Simulation summary

monoclinic SbTe₅ in P2/m, #10, biaxially strained by +3% in the (001) plane by r²SCAN => lowest ω_opt(Γ) (< 0 if imaginary) -60.54 cm^-1
TaVPt2Al2 in P-4m2 by GGA-PBEsol => atomic volume 17.3 Å^3/atom
hexagonal TaMo₂C in P6₃/mmc, #194 by GGA-PBEsol (remark: without LO-TO splitting) => highest Γ-point phonon frequency 676 cm^-1
tetragonal CaTiN₂ in I4̄2d, #122 by PBEsol+DMFT => largest persistent d-electron local moment in the paramagnet 0.042 μ_B, largest equal-time local magnetic moment of any d shell 1.377 μ_B
trigonal InB₃P₃As in P3m1, #156 by r2SCAN+rVV10 (remark: doubtful: it includes the strain energy of another functional's geometry) => E_f -0.07 eV/atom
trigonal Cu₂Al₃ in P3̄m1, #164, fixed Pt₂Al₃ cell by r²SCAN => average distance from each atom to its closest neighbor 2.546 Å, average distance from the Cu site to its 11 nearest neighbors 2.694 Å
orthorhombic Hf₂MoTiN₂ in Amm2, #38 by r2SCAN+D3(BJ) => E_f -1.19 eV/atom
rhombohedral GdYIr₃Ga in R3m, #160 by PBEsol+U => net magnetic moment μ 1.19 μB/atom
V2IrC in R-3m by r²SCAN => atomic volume 11.4 Å^3/atom
MgZnSi in F-43m by PET-OMAD-S (machine-learned potential) => K0 74 GPa
trigonal Ba₃Ag₂Cd₂As₄ in P3̄m1, #164 by WC => atomic volume 26.7 Å^3/atom
trigonal Ga₄N₃P in P3m1, #156 by MS1 => E_f -0.26 eV/atom